Calculations on C5 Ti2 V2 W1 in R-3m, No. 166 with DFT (PBEsol) yield an average volume per atom of 9.5 Å^3/atom.
With DFT (PBEsol), we obtain for Co1 Cr1 O4 Pt2 in C2/m, No. 12 (biaxial ε_∥ = -1.5%, (001) plane) an a of 11.94 Å, a b lattice parameter of 2.813 Å, a c-axis length of 4.967 Å, a density of 11.33 g/cm³, a mean nearest-neighbor separation of 1.919 Å and a shortest O–neighbor distance in the first coordination shell of 1.892 Å.
With PBE+D3(BJ), we obtain for α-bismuth trifluoride (relaxed from Fm-3m) an energy difference ΔE with respect to the Pnma phase of 233.6 meV atom⁻¹.
Calculations on a nanosheet of lead bromide (PbBr2) with PET-OMAD-S (machine-learned potential) yield a lowest zone-center optical phonon frequency (negative if imaginary) of 66.27 cm-1.